First-principles data

1. oxygen vacancy with incorporated hydrogen near the interface between amorphous ZrO2 and the amorphous Al2O3 beneath it, at a depth of 5.2 Å in amorphous Al2O3 from interface 1: r2SCAN (remark: one site in one model; includes a wider rearrangement of the stack; its depth differs with its charge; not checked against measurements) binding energy of H relative to a free H atom (positive if bound), Fermi level at the CBM of amorphous ZrO2 2.76 eV
2. TiSi (Pnma), Ir on Ti's site: RPBE on r2SCAN geometries (remark: not checked against measurements) solution energy of Ir relative to bulk Ir and bulk Ti 1.68 eV
3. the aqueous oxidation of the Ge-Si bond of Ge(OH)3-SiH3 (a cluster model of SiGe) by peracetic acid with HF, 3 further explicit waters, etchant at 1 mol/L, its parts already together, multistep oxidation: ωB97M-V/SMD//B3LYP-D4 (remark: this method missed its lab check; ωB97M-V's barriers for Ge and SiGe are far above those from measured etch rates) ΔE‡_elec(gas) contribution to ΔG‡ (25 °C) 17.3 kJ mol⁻¹, continuum solvation component of the Gibbs free energy barrier at 25 °C 64.8 kJ mol⁻¹, zero-point energy contribution to the Gibbs free energy of activation at 25 °C -9.0 kJ mol⁻¹, thermal enthalpy term in the activation free energy at 25 °C -1.4 kJ mol⁻¹, −TΔS‡ at 25 °C 3.7 kJ mol⁻¹
4. galena (PbS) (Fm-3m), Gd on Pb's site: DD-RSH-CAM + a hydrogenic model with r2SCAN's band mass (remark: spin-orbit coupling matters here, and is left out; this method missed its lab check; 4f levels left out) (+/0) thermodynamic transition level above the valence band edge 0.59 eV, (+/0) thermodynamic transition level below the conduction band edge 0.00 eV
5. a-HfO2 with 6.7 OH per nm², modified by swapping OH for Cl at 1.7 per nm², recoil ejection of HfCl from the surface, collective kick of the HfCl unit (shared ligands in) along the surface normal, outward, 6 Hf–O and 1 Cl–Hf bonds to the surface, Hf at −3.57 Å relative to the highest atom, 1.19 nm² cell, 0 K: HSE06 on r2SCAN geometries (remark: not checked against measurements; a learned potential made the glass) unrelaxed removal energy of neutral HfCl (all atoms fixed) 22.05 eV
6. amorphous In-Ga-Zn oxide (In:Ga:Zn = 4:2:3), In atom (bonded to 5 O; to 6 O without the defect; 2.58 Å from the defect) at an O vacancy (charge +2; the missing O was bonded to 4 In; nearest metals In at 2.3 Å, In at 2.5 Å, In at 2.6 Å, Zn at 3.2 Å and In at 3.4 Å): HSE06 on r2SCAN geometries (remark: such values missed their lab check, which had only other elements; a learned potential made the glass) quadrupole coupling constant C_Q of ¹¹⁵In 282 MHz
7. reaction MoO2(acac)2* + O* → MoO2(CH3C(O)CHC(CH2)O)(acac)* + OH* on Mo(321), acac: acetylacetonate: harmonic transition-state theory on optB88-vdW//rev-vdW-DF2 (remark: the same calculation in rev-vdW-DF2 missed its lab check on barriers; the barrier may be far too high, as the path may not begin at the reactant's lowest pose) log10 of the forward rate coefficient in s⁻¹ per surface site at 200 °C, for unit coverages of the reactants -3.2, log10 of the forward rate coefficient in s⁻¹ per surface site at 300 °C, for unit coverages of the reactants -0.7, log10 of the forward rate coefficient in s⁻¹ per surface site at 400 °C, for unit coverages of the reactants 1.1, log₁₀(k_−1/s⁻¹), reverse step, per site with θ = 1 for each reacting adsorbate, T = 300 °C -3.8
8. Ag (silver) (Fm-3m), vacancy-trapped carbon, carbon uptake from CH4 with H2 evolution, at a site bordered by 6 Ag, counting the cost of creating the vacancy: RPBE on rescaled r2SCAN geometries (remark: not checked against measurements; a site further from the vacancy may bind it more) solution energy without ZPE correction 5.99 eV, solution energy including r2SCAN zero-point energy 5.42 eV
9. subsurface O_i in Pt(111), O adlayer at 4.2 at./nm² (2 at./cell), most weakly held atom buried at its energetically preferred site 2.15–4.3 Å down, rest of the layer still on the surface: BEEF-vdW on rescaled rev-vdW-DF2 geometries (remark: the same calculation in rev-vdW-DF2 missed its lab check on pure metals) energy relative to the O adatom 2.19 eV
10. aqueous conversion of [Fe(C2HO4)(H2O)4]⁺ (octahedral, quintet, ligand bound by 2 carboxyl O, protonated at carboxyl O) to [Fe(C2HO4)(H2O)5]⁺ (octahedral, quintet, ligand bound by 1 carboxyl O, protonated at carboxyl O), balanced by liquid water; ligand, in any protonation state: oxalate: LC-ωPBE-D3(BJ)/SMD//B3LYP-D4 with no outer waters (remark: not checked against measurements) standard Gibbs energy change at 25 °C 18.6 kJ mol⁻¹
11. 4H-SiC(000-1), with one H on each top C atom, etch step (*Si)3CH + O(g) → (*Si)3C• + OH(g) (O• taking H), 0.98 nm² cell: r2SCAN+rVV10 (remark: this method missed its lab check on barriers; on the hexagonally stacked one of this polytype's two terraces; semilocal DFT tends to lower or remove radicals' barriers) ΔETS (relative to the separated reactants) -0.33 eV
12. amorphous indium gallium zinc oxide with an atomic ratio of In:Ga:Zn = 1:4:1, Ga atom (bonded to 5 O; 3.92 Å from the defect) at an O vacancy (charge 0; the missing O was bonded to 2 Ga; nearest metals Ga at 1.7 Å, Ga at 1.7 Å, Zn at 2.7 Å, Ga at 2.9 Å and Zn at 3.1 Å): HSE06 on r2SCAN geometries (remark: such values missed their lab check; a learned potential made the glass; the sign means little, as η is near 1) ⁷¹Ga quadrupolar coupling constant C_Q 19.2 MHz
13. a free-standing (010) film of 4 cation layers cut from antipolar orthorhombic (Pbca) ZrO2, indexed on a 10.1 × 5.3 × 5.1 Å cell, bare: LDA on r2SCAN+rVV10 geometries (remark: not checked against measurements; it may have no barrier to the lower form; only metastable) surface energy (mean of both faces) 1.76 J m⁻², excess energy over the monoclinic bulk crystal (space group P21/c) 730.7 meV per cation, magnitude of the vacuum-level step across the film 0.00 eV
14. β-Si3N4(10-10) with NH2 and NH coverages of 4.5 and 4.5 nm⁻², etch step (*N)3Si(NH2) + HCl(g) → (*N)2SiCl(NH2) + *NH (HCl breaking the Si-N back bond), 1.32 nm² supercell: HSE06-D3(BJ)//r2SCAN+rVV10 with a CCSD(T) cluster correction (remark: r2SCAN+rVV10 missed its lab check on barriers; a higher saddle may lie on the way; the saddle covers only a later part of the step; the saddle covers only part of the step) backward activation energy Ea,b 0.36 eV
15. amorphous SiO2 surface with 4.1 OH groups per nm², band of the C-C stretch of CH2 bonded to C and Si (mixed with the C-C stretch of CH3 bonded to C; rock of CH3 bonded to C; one mode per cell) at the reacting site before the step O-H* + O-Si(nPr)Cl2* → (O)2Si(nPr)Cl* + HCl (earlier: Si(nPr)Cl3 binds at O-H and loses Cl as HCl), 1.5 nm² supercell: rev-vdW-DF2 (remark: not checked against measurements; one small patch, and a learned potential made the glass) absolute IR intensity A per cell (E-field perpendicular to the surface) 0.1 km/mol
16. HfZrO4 (HZO) (Pc), Sc(Hf)–V(O) center, O site, 2 Hf + 1 Zr neighbours at a mean 2.11 Å, net moment 1 μB at charge 0 and 0 μB at charge -1, metastable form at charge -1: r2SCAN + one-dimensional multiphonon theory with HSE06 coupling (remark: depends on where the coupling is taken; such values missed their lab check badly, and real capture can be far faster) electron trapping cross-section at 300 K, direct multiphonon mechanism, trap charge 0 before capture 2e-14 cm²